Calculated properties

With PBEsol, we obtain for the band of the Ge-Si stretch of SiH2 bonded to Cl and Ge (one mode per cell) at the reacting site after the step SiH2Cl2(g) → SiH2Cl* + Cl* (at neighbouring atoms of two dimers in one row (bare Ge and bare Ge)) on Si(001)-(2×1) slab with the remaining surface sites passivated by hydrogen (A_cell = 2.4 nm²) (remark: the product may have lower forms) a mean length of the stretching bonds of 2.384 Å. Calculations on OH adsorbed on bare Co(0001) (coverage 1.19 per nm², intact) with r²SCAN+rVV10 yield a deformation energy of the surface of 0.15 eV, a deformation energy of the adsorbate of 0.01 eV, an interaction energy of the deformed adsorbate and surface of -3.94 eV, a nonlocal dispersion term of the adsorption energy of -0.14 eV, a zero-point energy change on adsorption of 0.13 eV and a highest harmonic wavenumber of the adsorbate of 3810 cm-1. Calculations on (Sc, V)-codoped t-ZrO2 (P42/nmc) with dopants on 6.25% and 6.25% of cation sites, respectively (unstressed, disorder represented by a single Zr28Sc2V2O64 quasirandom cell) with HSE06 (remark: not checked against measurements; the tetragonal cell is distorted, and is tetragonal only on average) yield a computed band gap (counting any defect levels) of 4.29 eV. Calculations on a Zn atom (bonded to 4 O; 3.05 Å from the defect) at an O vacancy holding one H (charge +1; as H on metal; the missing O was bonded to 3 In and 1 Zn; nearest metals In at 2.1 Å, In at 2.3 Å, In at 2.4 Å, Zn at 2.4 Å and Zn at 3.0 Å) in amorphous InGaZnO4 with r2SCAN (remark: such values missed their lab check; a learned potential made the glass) yield a quadrupole coupling C_Q of ⁶⁷Zn of -15.0 MHz and a field-gradient asymmetry η of 0.68. With RPBE//rev-vdW-DF2, we obtain for the reaction Ru(cyclo[CH2CHCHCHCHCH])(cymene)* → Ru(cymene)* + cyclo[CH2CHCHCHCHCH]* on Ru(0001) (cymene: p-cymene) (remark: this method puts whole depositions too far uphill) a reaction energy (each species adsorbed separately) of -1.90 eV. With PBEsol ΔSCF on r²SCAN geometries, we obtain for a Ti atom (bonded to 1 C at 1.87 Å and 5 N at 2.11 to 2.35 Å; bonded to the added C; in the electrode's outer plane against the amorphous HfO2) at C on O's site (2.1 Å into the amorphous HfO2 from the electrode's outer plane) in a stack of TiN(001)/a-HfO2/a-SiO2/TiN(001) with 1.7 nm⁻² of excess O (remark: atoms' shifts narrowly missed their lab check; one small model of the interface; includes a wider rearrangement of the stack) a core-level Ti 2p3/2 binding energy (from the Fermi level, calibrated to one measured line) of 455.51 eV, a core-level Ti 2p binding-energy shift (relative to the mean line inside the electrode without the defect) of -0.07 eV, an initial-state part of the Ti 2p shift (relative to the mean line inside the electrode without the defect) of -0.58 eV and a final-state (screening) part of the Ti 2p shift (relative to the mean line inside the electrode without the defect) of 0.51 eV. With HSE06 ΔSCF on r²SCAN geometries, we obtain for the O atom (of those within 4 Å) whose 1s level changes most at an O vacancy holding one H (charge -1; with two electrons trapped on metals) in amorphous indium-zinc oxide (1:5 In:Zn) (remark: not checked against measurements; a learned potential made the glass; without the cell's charged background, about 0.2 eV higher per unit of positive charge; most sites may ionize in a larger cell; most sites are probably less stable than at charge +1) a core-level O 1s binding-energy shift (relative to its element's mean in the defect-free film, mean over 5 sites) of -0.44 eV, a core-level O 1s binding-energy shift (relative to its element's mean in the defect-free film, lowest of 5 sites) of -0.82 eV and a core-level O 1s binding-energy shift (relative to its element's mean in the defect-free film, highest of 5 sites) of -0.13 eV. Calculations on scission of surface-bound CH3C(O)CHC(CH2)O into surface-bound CH3C(CH)O and CH2CO on Cu(111) with harmonic transition-state theory on optB88-vdW//rev-vdW-DF2 (remark: the same calculation in rev-vdW-DF2 missed its lab check on barriers) yield a log10 of the forward rate constant in s⁻¹ (200 °C) of 1.2, a log10 of the forward rate constant in s⁻¹ (300 °C) of 3.5, a log10 of the forward rate constant in s⁻¹ (400 °C) of 5.2 and a log10 of the backward rate constant in s⁻¹ (300 °C, per site at unit coverages) of 11.3.